reduced-density amorphous InGaZnO4 (ρ = 4.75 g cm⁻³), O atom (bonded to 2 In, 1 Ga and 1 Zn; 2.95 Å from the defect) at an O vacancy holding one H (charge +1; as H on metal; the missing O was bonded to 2 In and 1 Ga; nearest metals Ga at 1.8 Å, In at 2.3 Å, In at 2.4 Å, Ga at 3.3 Å and Zn at 3.4 Å) by r2SCAN meta-GGA (remark: not checked against measurements; a learned potential made the glass; without the cell's charged background, about 0.2 eV higher per unit of positive charge; with the core hole its sign may differ) -> initial-state chemical shift of the O 1s binding energy from its mean in the defect-free film 0.61 eV, initial-state chemical shift of the O 1s XPS binding energy from the same atom's defect-free value 0.23 eV
amorphous In-Ga-Zn oxide (In:Ga:Zn = 1:3:6), O atom (bonded to 1 Ga and 3 Zn; 2.90 Å from the defect) at interstitial H (charge +1; as a hydroxyl; nearest metals Zn at 2.4 Å, Ga at 2.4 Å, Ga at 2.5 Å, Ga at 2.5 Å and Zn at 2.6 Å) by r2SCAN meta-GGA (remark: not checked against measurements; a learned potential made the glass; includes a lasting rearrangement of the glass; without the cell's charged background, about 0.2 eV higher per unit of positive charge; with the core hole its sign may differ) -> initial-state chemical shift of the O 1s binding energy from its mean in the defect-free film -0.05 eV, initial-state chemical shift of the O 1s XPS binding energy from the same atom's defect-free value -0.16 eV
In-Ga-Zn oxide (amorphous, 5:1:6 metal atomic ratio), O atom (bonded to 1 In and 3 Zn; 3.76 Å from the defect) at interstitial H (charge -1; as a hydroxyl; nearest metals Zn at 2.3 Å, In at 2.6 Å, In at 2.8 Å, Zn at 2.9 Å and In at 2.9 Å) by r2SCAN meta-GGA (remark: not checked against measurements; a learned potential made the glass; it may ionize in a larger cell; metals trap two of the electrons, and in HSE06 such forms are almost never as stable as charge +1; without the cell's charged background, about 0.2 eV higher per unit of positive charge; with the core hole its sign may differ) -> initial-state chemical shift of the O 1s binding energy from its mean in the defect-free film 0.22 eV, initial-state chemical shift of the O 1s XPS binding energy from the same atom's defect-free value -0.07 eV
amorphous oxide of In and Ga in the atomic ratio 3:1, O atom (bonded to 1 In and 2 Ga; to 1 In and 3 Ga without the defect; 3.74 Å from the defect) at interstitial H (charge -1; as a hydroxyl; nearest metals Ga at 2.4 Å, Ga at 2.5 Å, In at 2.7 Å, Ga at 2.8 Å and In at 3.0 Å) by r2SCAN meta-GGA (remark: not checked against measurements; a learned potential made the glass; it may ionize in a larger cell; metals trap two of the electrons, and in HSE06 such forms are almost never as stable as charge +1; includes a lasting rearrangement of the glass; without the cell's charged background, about 0.2 eV higher per unit of positive charge; with the core hole its sign may differ) -> initial-state chemical shift of the O 1s binding energy from its mean in the defect-free film -0.09 eV, initial-state chemical shift of the O 1s XPS binding energy from the same atom's defect-free value -0.25 eV